Computed values

[r2SCAN-D4//PBE0-D3(BJ)] gas-phase reaction ZnMe(vinyl) → ZnMe + vinyl (remark: not checked against measurements): bond-breaking enthalpy at 298 K = 315.8 kJ mol⁻¹